DFT results

hexagonal Cu2Hf3In3 (P-62m, hexagonal) was studied in r2SCAN meta-GGA, where its absorption of a small sphere in water (400 to 700 nm) equals 14 μm²/μm³ and its absorption of a small sphere in water (700 to 1350 nm) equals 3.5 μm²/μm³.
Pt5Cu3 (P1) was studied in r2SCAN meta-GGA, where its absorption of a small sphere in water (400 to 700 nm) equals 14 μm²/μm³ and its absorption of a small sphere in water (700 to 1350 nm) equals 2.6 μm²/μm³.
Within r2SCAN meta-GGA, tetragonal Ag9Mg2Zn (P4/mmm, tetragonal) is found to have an absorption of a small sphere in water (400 to 700 nm) of 30 μm²/μm³ and an absorption of a small sphere in water (700 to 1350 nm) of 0.53 μm²/μm³.
Within r2SCAN meta-GGA, cubic ordered Zr0.5Ti0.5Cu (Fm-3m, cubic) is found to have an absorption of a small sphere in water (400 to 700 nm) of 20 μm²/μm³ and an absorption of a small sphere in water (700 to 1350 nm) of 7.2 μm²/μm³.
hexagonal Ga5PdY3 (P-62m, hexagonal) was studied in r2SCAN meta-GGA, where its absorption of a small sphere in water (400 to 700 nm) equals 12 μm²/μm³ and its absorption of a small sphere in water (700 to 1350 nm) equals 3.6 μm²/μm³.
Within r2SCAN meta-GGA, orthorhombic Ca3Ga4Zn4 (Immm, orthorhombic) is found to have an absorption of a small sphere in water (400 to 700 nm) of 24 μm²/μm³ and an absorption of a small sphere in water (700 to 1350 nm) of 5.4 μm²/μm³.
monoclinic As6Ca3HfZr2 (C2/m, monoclinic) was studied in r2SCAN meta-GGA, where its absorption of a small sphere in water (400 to 700 nm) equals 16 μm²/μm³ and its absorption of a small sphere in water (700 to 1350 nm) equals 4.0 μm²/μm³.
Within r2SCAN meta-GGA, Y5MgAu6 (Immm) is found to have an absorption of a small sphere in water (400 to 700 nm) of 30 μm²/μm³ and an absorption of a small sphere in water (700 to 1350 nm) of 5.6 μm²/μm³.
trigonal AlHf2Pd4Zn (P-3m1, trigonal) was studied in r2SCAN meta-GGA, where its absorption of a small sphere in water (400 to 700 nm) equals 16 μm²/μm³ and its absorption of a small sphere in water (700 to 1350 nm) equals 7.4 μm²/μm³.
cubic AgAuInZr (F-43m, cubic) was studied in r2SCAN meta-GGA, where its absorption of a small sphere in water (400 to 700 nm) equals 13 μm²/μm³ and its absorption of a small sphere in water (700 to 1350 nm) equals 5.8 μm²/μm³.
Within r²SCAN+rVV10, orthorhombic BaPdTe3Y (Cmcm, orthorhombic) is found to have an absorption of a small sphere in water (400 to 700 nm) of 7.9 μm²/μm³ and an absorption of a small sphere in water (700 to 1350 nm) of 7.4 μm²/μm³.
tetragonal In3Sr4Zn (P4/mmm, tetragonal) was studied in r2SCAN meta-GGA, where its absorption of a small sphere in water (400 to 700 nm) equals 31 μm²/μm³ and its absorption of a small sphere in water (700 to 1350 nm) equals 6.9 μm²/μm³.
Within r2SCAN meta-GGA, tetragonal AgAl3Y4 (P4/mmm, tetragonal) is found to have an absorption of a small sphere in water (400 to 700 nm) of 14 μm²/μm³ and an absorption of a small sphere in water (700 to 1350 nm) of 3.9 μm²/μm³.
orthorhombic Al2IrMg (Cmcm, orthorhombic) was studied in r2SCAN meta-GGA, where its absorption of a small sphere in water (400 to 700 nm) equals 21 μm²/μm³ and its absorption of a small sphere in water (700 to 1350 nm) equals 4.4 μm²/μm³.
orthorhombic Al3CuGe2Sc2Y (Amm2, orthorhombic) was studied in r2SCAN meta-GGA, where its absorption of a small sphere in water (400 to 700 nm) equals 13 μm²/μm³ and its absorption of a small sphere in water (700 to 1350 nm) equals 3.9 μm²/μm³.
Within r2SCAN meta-GGA, Co2Pd (I4/mmm) is found to have an absorption of a small sphere in water (400 to 700 nm) of 14 μm²/μm³ and an absorption of a small sphere in water (700 to 1350 nm) of 3.1 μm²/μm³.